First-principles data

Task: estimate the r2SCAN result for Pd₂NbAl (P4/mmm).
Answer: F_vib including zero-point energy at 50 K 33 meV per atom, F_vib including zero-point energy at 100 K 30 meV per atom, F_vib including zero-point energy at 200 K 13 meV per atom, F_vib including zero-point energy at 298 K -15 meV per atom, F_vib including zero-point energy at 600 K -144 meV per atom and F_vib including zero-point energy at 1000 K -374 meV per atom

Q: What does r2SCAN+rVV10 give for Bi6SnSe10 (R-3m)?
A: The F_vib including zero-point energy at 50 K is 17 meV per atom, the F_vib including zero-point energy at 100 K is 10 meV per atom, the F_vib including zero-point energy at 200 K is -20 meV per atom, the F_vib including zero-point energy at 298 K is -62 meV per atom, the F_vib including zero-point energy at 600 K is -235 meV per atom and the F_vib including zero-point energy at 1000 K is -524 meV per atom.

Q: What does r2SCAN+rVV10 give for Ga₂S₃ (digallium trisulfide) (Cm)?
A: The F_vib including zero-point energy at 50 K is 42 meV per atom, the F_vib including zero-point energy at 100 K is 39 meV per atom, the F_vib including zero-point energy at 200 K is 24 meV per atom, the F_vib including zero-point energy at 298 K is -1 meV per atom, the F_vib including zero-point energy at 600 K is -118 meV per atom and the F_vib including zero-point energy at 1000 K is -332 meV per atom.

Task: estimate the r2SCAN result for K₃Ho(PO₄)₂ (P2₁/m).
Answer: F_vib including zero-point energy at 50 K 76 meV per atom, F_vib including zero-point energy at 100 K 74 meV per atom, F_vib including zero-point energy at 200 K 63 meV per atom, F_vib including zero-point energy at 298 K 44 meV per atom, F_vib including zero-point energy at 600 K -47 meV per atom and F_vib including zero-point energy at 1000 K -220 meV per atom

Q: What does r2SCAN give for Ag2CuP2O7 (C2/c)?
A: The F_vib including zero-point energy at 50 K is 79 meV per atom, the F_vib including zero-point energy at 100 K is 76 meV per atom, the F_vib including zero-point energy at 200 K is 63 meV per atom, the F_vib including zero-point energy at 298 K is 43 meV per atom, the F_vib including zero-point energy at 600 K is -52 meV per atom and the F_vib including zero-point energy at 1000 K is -230 meV per atom.

Q: What does r2SCAN+U give for NiCoFeF₆ (P4₂nm)?
A: The F_vib including zero-point energy at 50 K is 51 meV per atom, the F_vib including zero-point energy at 100 K is 49 meV per atom, the F_vib including zero-point energy at 200 K is 38 meV per atom, the F_vib including zero-point energy at 298 K is 18 meV per atom, the F_vib including zero-point energy at 600 K is -82 meV per atom and the F_vib including zero-point energy at 1000 K is -272 meV per atom.

Task: estimate the r2SCAN+U result for Ba4CeMn3O12 (R-3m).
Answer: F_vib including zero-point energy at 50 K 58 meV per atom, F_vib including zero-point energy at 100 K 55 meV per atom, F_vib including zero-point energy at 200 K 43 meV per atom, F_vib including zero-point energy at 298 K 23 meV per atom, F_vib including zero-point energy at 600 K -76 meV per atom and F_vib including zero-point energy at 1000 K -263 meV per atom

Task: estimate the r2SCAN result for TeO₃ (tellurium(VI) oxide) (Pnna).
Answer: F_vib including zero-point energy at 50 K 78 meV per atom, F_vib including zero-point energy at 100 K 77 meV per atom, F_vib including zero-point energy at 200 K 69 meV per atom, F_vib including zero-point energy at 298 K 56 meV per atom, F_vib including zero-point energy at 600 K -20 meV per atom and F_vib including zero-point energy at 1000 K -174 meV per atom

Q: What does r2SCAN+rVV10 give for AlSe (aluminium monoselenide) (P6₃mc)?
A: The F_vib including zero-point energy at 50 K is 40 meV per atom, the F_vib including zero-point energy at 100 K is 36 meV per atom, the F_vib including zero-point energy at 200 K is 19 meV per atom, the F_vib including zero-point energy at 298 K is -8 meV per atom, the F_vib including zero-point energy at 600 K is -131 meV per atom and the F_vib including zero-point energy at 1000 K is -353 meV per atom.

Task: estimate the r2SCAN result for Ba₄Cu₃ScO₉ (Pm3̄n).
Answer: F_vib including zero-point energy at 50 K 50 meV per atom, F_vib including zero-point energy at 100 K 48 meV per atom, F_vib including zero-point energy at 200 K 35 meV per atom, F_vib including zero-point energy at 298 K 14 meV per atom, F_vib including zero-point energy at 600 K -90 meV per atom and F_vib including zero-point energy at 1000 K -286 meV per atom

Q: What does r2SCAN+U give for NiTaO₄ (I4₁md)?
A: The F_vib including zero-point energy at 50 K is 69 meV per atom, the F_vib including zero-point energy at 100 K is 67 meV per atom, the F_vib including zero-point energy at 200 K is 59 meV per atom, the F_vib including zero-point energy at 298 K is 44 meV per atom, the F_vib including zero-point energy at 600 K is -39 meV per atom and the F_vib including zero-point energy at 1000 K is -204 meV per atom.

Q: What does r2SCAN+rVV10 give for beta-divanadium pentoxide (P2₁/m)?
A: The F_vib including zero-point energy at 50 K is 79 meV per atom, the F_vib including zero-point energy at 100 K is 78 meV per atom, the F_vib including zero-point energy at 200 K is 71 meV per atom, the F_vib including zero-point energy at 298 K is 57 meV per atom, the F_vib including zero-point energy at 600 K is -19 meV per atom and the F_vib including zero-point energy at 1000 K is -174 meV per atom.

Task: estimate the r2SCAN result for Ba₃TeO₆ (barium orthotellurate) (R3̄).
Answer: F_vib including zero-point energy at 50 K 52 meV per atom, F_vib including zero-point energy at 100 K 49 meV per atom, F_vib including zero-point energy at 200 K 35 meV per atom, F_vib including zero-point energy at 298 K 12 meV per atom, F_vib including zero-point energy at 600 K -96 meV per atom and F_vib including zero-point energy at 1000 K -297 meV per atom

Q: What does r2SCAN+U give for Ba₂MnNbO₆ (C2/c)?
A: The F_vib including zero-point energy at 50 K is 56 meV per atom, the F_vib including zero-point energy at 100 K is 55 meV per atom, the F_vib including zero-point energy at 200 K is 44 meV per atom, the F_vib including zero-point energy at 298 K is 25 meV per atom, the F_vib including zero-point energy at 600 K is -72 meV per atom and the F_vib including zero-point energy at 1000 K is -257 meV per atom.

Q: What does r2SCAN+rVV10 give for Tl2PtBr2Cl4 (I4/mmm)?
A: The F_vib including zero-point energy at 50 K is 22 meV per atom, the F_vib including zero-point energy at 100 K is 13 meV per atom, the F_vib including zero-point energy at 200 K is -17 meV per atom, the F_vib including zero-point energy at 298 K is -59 meV per atom, the F_vib including zero-point energy at 600 K is -230 meV per atom and the F_vib including zero-point energy at 1000 K is -516 meV per atom.

Q: What does r2SCAN give for Ba3MgTa2O9 (P-3m1)?
A: The F_vib including zero-point energy at 50 K is 58 meV per atom, the F_vib including zero-point energy at 100 K is 56 meV per atom, the F_vib including zero-point energy at 200 K is 44 meV per atom, the F_vib including zero-point energy at 298 K is 24 meV per atom, the F_vib including zero-point energy at 600 K is -74 meV per atom and the F_vib including zero-point energy at 1000 K is -261 meV per atom.

Q: What does r2SCAN give for ScUS₃ (Cmcm)?
A: The F_vib including zero-point energy at 50 K is 37 meV per atom, the F_vib including zero-point energy at 100 K is 34 meV per atom, the F_vib including zero-point energy at 200 K is 18 meV per atom, the F_vib including zero-point energy at 298 K is -8 meV per atom, the F_vib including zero-point energy at 600 K is -131 meV per atom and the F_vib including zero-point energy at 1000 K is -352 meV per atom.

Q: What does r2SCAN give for melilite-type Ca₂BeSi₂O₇?
A: The F_vib including zero-point energy at 50 K is 90 meV per atom, the F_vib including zero-point energy at 100 K is 89 meV per atom, the F_vib including zero-point energy at 200 K is 82 meV per atom, the F_vib including zero-point energy at 298 K is 70 meV per atom, the F_vib including zero-point energy at 600 K is 1 meV per atom and the F_vib including zero-point energy at 1000 K is -142 meV per atom.

Task: estimate the r2SCAN+rVV10 result for C4H14F5N2Sc (Ibam).
Answer: F_vib including zero-point energy at 50 K 219 meV per atom, F_vib including zero-point energy at 100 K 218 meV per atom, F_vib including zero-point energy at 200 K 211 meV per atom, F_vib including zero-point energy at 298 K 201 meV per atom, F_vib including zero-point energy at 600 K 150 meV per atom and F_vib including zero-point energy at 1000 K 46 meV per atom

Q: What does r2SCAN give for Ca2BiSbO6 (R3)?
A: The F_vib including zero-point energy at 50 K is 57 meV per atom, the F_vib including zero-point energy at 100 K is 55 meV per atom, the F_vib including zero-point energy at 200 K is 45 meV per atom, the F_vib including zero-point energy at 298 K is 26 meV per atom, the F_vib including zero-point energy at 600 K is -70 meV per atom and the F_vib including zero-point energy at 1000 K is -254 meV per atom.

Q: What does r2SCAN+rVV10 give for β-BiI (C2/m)?
A: The F_vib including zero-point energy at 50 K is 11 meV per atom, the F_vib including zero-point energy at 100 K is -1 meV per atom, the F_vib including zero-point energy at 200 K is -40 meV per atom, the F_vib including zero-point energy at 298 K is -90 meV per atom, the F_vib including zero-point energy at 600 K is -291 meV per atom and the F_vib including zero-point energy at 1000 K is -618 meV per atom.

Task: estimate the r2SCAN+rVV10 result for monoclinic indium(II) selenide.
Answer: F_vib including zero-point energy at 50 K 22 meV per atom, F_vib including zero-point energy at 100 K 16 meV per atom, F_vib including zero-point energy at 200 K -11 meV per atom, F_vib including zero-point energy at 298 K -48 meV per atom, F_vib including zero-point energy at 600 K -208 meV per atom and F_vib including zero-point energy at 1000 K -480 meV per atom

Task: estimate the r2SCAN+U result for MnFeSi₂O₆ (C2/c).
Answer: F_vib including zero-point energy at 50 K 85 meV per atom, F_vib including zero-point energy at 100 K 84 meV per atom, F_vib including zero-point energy at 200 K 76 meV per atom, F_vib including zero-point energy at 298 K 62 meV per atom, F_vib including zero-point energy at 600 K -14 meV per atom and F_vib including zero-point energy at 1000 K -167 meV per atom

Task: estimate the r2SCAN result for MnGaSe₃ (Pnma).
Answer: F_vib including zero-point energy at 50 K 27 meV per atom, F_vib including zero-point energy at 100 K 21 meV per atom, F_vib including zero-point energy at 200 K -2 meV per atom, F_vib including zero-point energy at 298 K -35 meV per atom, F_vib including zero-point energy at 600 K -183 meV per atom and F_vib including zero-point energy at 1000 K -438 meV per atom